## Cr4MnCaSe8 (F-43m), -0.5% uniaxial deformation along [111]
r2SCAN results
softest optical mode frequency at q = 0 (negative if unstable): 81.76 cm⁻¹

## SnAuPd4 (C2/m), -1.5% uniaxial deformation along [001]
SevenNet-0 (machine-learned potential) results
softest optical mode frequency at q = 0 (negative if unstable): 65.88 cm⁻¹